DFT results

an isolated Si adatom on the bare NiAl(110) surface was studied in r²SCAN+rVV10, where its d(ad–Ni), shortest, most stable site equals 2.24 Å, its z_ad − z_top(clean) at the lowest-energy site equals 1.62 Å, its Bader partial charge at the energetically preferred site equals -0.20 e and its unsigned Hirshfeld spin moment of the adatom in its ground-state adsorption site equals 0.00 μ_B.

Within RPBE, Ti/Ni(100) (single adatom) is found to have a d(ad–Ni), shortest, most stable site of 2.31 Å, a z_ad − z_top(clean) at the lowest-energy site of 1.48 Å, a Bader partial charge at the energetically preferred site of 1.05 e and an unsigned Hirshfeld spin moment of the adatom in its ground-state adsorption site of 0.46 μ_B.